{"formula": "sulvanite Cu3NbTe4", "sg": "P-43m", "case": "(110) surface", "xc": "r2SCAN+rVV10", "γ_surf [J m⁻²]": 0.72}